Simulation summary

Q: What does r²SCAN with semicore states give for an O atom (bonded to 1 Ga and 2 Zn at 1.79 to 1.96 Å) in amorphous InGaZnO4 of low density (5.24 g/cm³) (defect-free, quenched sample 1) (remark: such values missed their lab check; a learned potential made the glass; the sign means little, as η is near 1)?
A: The quadrupole coupling C_Q of ¹⁷O is 4.74 MHz.